Simulation summary

compound & system & theory & remark & result \\
\hline
bare TiN(100) surface & MoOF4 adsorbed on a full inhibitor layer of butanethiol (bound by BuSH → C4H9S* + ½ H2; 5.6 per nm²), less one molecule per cell,, 1.78 nm² periodic slab model & transition-state theory on r2SCAN+rVV10 & not checked against measurements; it binds more strongly between the inhibitors; the adsorbed precursor is ionized, so this holds only at about one per cell; the reference layer relaxed to a lower form; with estimated vibrations & Arrhenius activation energy of molecular desorption (400 °C) 0.75 eV; log10 of the prefactor of molecular desorption in s⁻¹ (400 °C) 15.9; log10 of the rate constant of molecular desorption in s⁻¹ (250 °C) 8.7; log10 of the rate constant of molecular desorption in s⁻¹ (400 °C) 10.3; log10 of the rate constant of molecular desorption in s⁻¹ (550 °C) 11.3 \\
NH2/NH-terminated amorphous Si3N4 (4.3 NH2/nm², 4.3 NH/nm²) & tricarbonyl(2,3-dimethylbutadiene)ruthenium adsorbed on a full inhibitor layer of acetic acid (bound by AcOH + NH2* → C2H3O2* + NH3; 4.3 per nm²), less one molecule per cell,, 1.16 nm² periodic slab model & transition-state theory on rev-vdW-DF2//r2SCAN+rVV10 & not checked against measurements; one patch of a glass that a learned potential made; the slab has a lower form; with estimated vibrations & Arrhenius activation energy of molecular desorption (250 °C) 0.57 eV; log10 of the rate constant of molecular desorption in s⁻¹ (150 °C) 11.6; log10 of the rate constant of molecular desorption in s⁻¹ (250 °C) 13.0 \\
bare W(110) surface & tetrakis(dimethylamido)hafnium adsorbed on a full inhibitor layer of benzotriazole (bound by benzotriazole → C6H5N3*; 2.0 per nm²), 1.48 nm² periodic slab model & transition-state theory on rev-vdW-DF2//r2SCAN+rVV10 & not checked against measurements; with estimated vibrations & Arrhenius activation energy of molecular desorption (250 °C) 0.83 eV; log10 of the rate constant of molecular desorption in s⁻¹ (150 °C) 9.2; log10 of the rate constant of molecular desorption in s⁻¹ (250 °C) 11.1; log10 of the rate constant of molecular desorption in s⁻¹ (350 °C) 12.4 \\
amorphous SiO2 with 4.1 OH/nm² & (cyclopentadienyl)tris(dimethylamido)hafnium adsorbed on a full inhibitor layer of 2,2,6,6-tetramethyl-3,5-heptanedione (enol) (bound by Hthd + OH* → C11H19O2* + H2O; 1.4 per nm²), 1.45 nm² periodic slab model & transition-state theory on HSE06-D3(BJ)//r2SCAN+rVV10 & not checked against measurements; one patch of a glass that a learned potential made; the reference layer relaxed to a lower form; the slab has a lower form; with estimated vibrations & Arrhenius activation energy of molecular desorption (250 °C) 0.81 eV; log10 of the rate constant of molecular desorption in s⁻¹ (150 °C) 9.4; log10 of the rate constant of molecular desorption in s⁻¹ (250 °C) 11.3; log10 of the rate constant of molecular desorption in s⁻¹ (350 °C) 12.5 \\
amorphous Al2O3 with 7.2 OH/nm² & MoCl5 adsorbed on a full inhibitor layer of phenol (bound by phenol + OH* → C6H5O* + H2O; 3.6 per nm²), 1.11 nm² periodic slab model & transition-state theory on rev-vdW-DF2//r2SCAN+rVV10 & not checked against measurements; one patch of a glass that a learned potential made; the slab has a lower form; with estimated vibrations & Arrhenius activation energy of molecular desorption (400 °C) 0.48 eV; log10 of the rate constant of molecular desorption in s⁻¹ (250 °C) 11.9; log10 of the rate constant of molecular desorption in s⁻¹ (400 °C) 13.0 \\
amorphous HfO2 with 6.7 OH/nm² & H2O adsorbed on a full inhibitor layer of methoxytrimethylsilane (bound by SiMe3(OMe) + H* → SiC3H9* + CH4O; 2.5 per nm²), 1.19 nm² periodic slab model & transition-state theory on rev-vdW-DF2//r2SCAN+rVV10 & r2SCAN+rVV10 missed its lab check on layers' densities and losses; one patch of a glass that a learned potential made & Arrhenius activation energy of molecular desorption (250 °C) 0.75 eV; log10 of the rate constant of molecular desorption in s⁻¹ (150 °C) 7.6; log10 of the rate constant of molecular desorption in s⁻¹ (250 °C) 9.3; log10 of the rate constant of molecular desorption in s⁻¹ (350 °C) 10.5; log10 of the rate constant of molecular desorption in s⁻¹ (450 °C) 11.3 \\
bare Ru(0001) & bis(cyclopentadienyl)ruthenium adsorbed on a full inhibitor layer of pyridine (bound by pyridine → pyridine*; 2.5 per nm²), 1.57 nm² cell & transition-state theory on rev-vdW-DF2//r2SCAN+rVV10 & not checked against measurements; with estimated vibrations & Arrhenius activation energy of molecular desorption (250 °C) 0.55 eV; log10 of the rate constant of molecular desorption in s⁻¹ (150 °C) 9.7; log10 of the rate constant of molecular desorption in s⁻¹ (250 °C) 11.0; log10 of the rate constant of molecular desorption in s⁻¹ (350 °C) 11.8 \\
bare Co(0001) surface & tricarbonyl(trimethylenemethane)ruthenium adsorbed, 0.84 nm² periodic slab model & transition-state theory on r2SCAN+rVV10 & the adsorbed molecule has a nearly broken bond & Arrhenius activation energy of molecular desorption (250 °C) 3.06 eV; log10 of the prefactor of molecular desorption in s⁻¹ (250 °C) 18.6; log10 of the rate constant of molecular desorption in s⁻¹ (150 °C) -17.8; log10 of the rate constant of molecular desorption in s⁻¹ (250 °C) -10.9; log10 of the rate constant of molecular desorption in s⁻¹ (350 °C) -6.1; log10 of the rate constant of molecular desorption in s⁻¹ (450 °C) -2.8 \\
amorphous Ta2O5 with 4.7 OH per nm² & H2 adsorbed on a full inhibitor layer of acetic acid (bound by AcOH + OH* → C2H3O2* + H2O; 3.9 per nm²), 1.27 nm² cell & transition-state theory on optB88-vdW//r2SCAN+rVV10 & r2SCAN+rVV10 missed its lab check on layers' densities and losses; one patch of a glass that a learned potential made; the reference surface relaxed to a lower form; the slab has a lower form & Arrhenius activation energy of molecular desorption (250 °C) 0.03 eV; log10 of the rate constant of molecular desorption in s⁻¹ (150 °C) 12.5; log10 of the rate constant of molecular desorption in s⁻¹ (250 °C) 12.6; log10 of the rate constant of molecular desorption in s⁻¹ (350 °C) 12.6; log10 of the rate constant of molecular desorption in s⁻¹ (450 °C) 12.6 \\
bare Mo(110) surface & triethylaluminium adsorbed on a full inhibitor layer of (dimethylamino)trimethylsilane (bound by SiMe3(NMe2) → SiC5H14N* + ½ H2; 2.0 per nm²), less one molecule per cell,, 1.54 nm² periodic slab model & transition-state theory on optB88-vdW//r2SCAN+rVV10 & not checked against measurements; with estimated vibrations & Arrhenius activation energy of molecular desorption (250 °C) 2.37 eV; log10 of the rate constant of molecular desorption in s⁻¹ (150 °C) -8.3; log10 of the rate constant of molecular desorption in s⁻¹ (250 °C) -2.9; log10 of the rate constant of molecular desorption in s⁻¹ (350 °C) 0.7 \\
hydroxylated monoclinic ZrO2(-111), with 4.5 bridging OH per nm² & bis(cyclopentadienyl)ruthenium adsorbed, 1.33 nm² cell & transition-state theory on HSE06-D3(BJ)//r2SCAN+rVV10 & not checked against measurements & Arrhenius activation energy of molecular desorption (250 °C) 0.95 eV; log10 of the rate constant of molecular desorption in s⁻¹ (150 °C) 5.3; log10 of the rate constant of molecular desorption in s⁻¹ (250 °C) 7.5; log10 of the rate constant of molecular desorption in s⁻¹ (350 °C) 9.0; log10 of the rate constant of molecular desorption in s⁻¹ (450 °C) 10.0 \\
bare Pt(111) & trimethoxy(propyl)silane adsorbed, 1.07 nm² cell & transition-state theory on optB88-vdW//r2SCAN+rVV10 & not checked against measurements; its electronic state is in doubt & Arrhenius activation energy of molecular desorption (250 °C) 1.21 eV; log10 of the rate constant of molecular desorption in s⁻¹ (150 °C) 5.3; log10 of the rate constant of molecular desorption in s⁻¹ (250 °C) 8.0; log10 of the rate constant of molecular desorption in s⁻¹ (350 °C) 9.9; log10 of the rate constant of molecular desorption in s⁻¹ (450 °C) 11.2 \\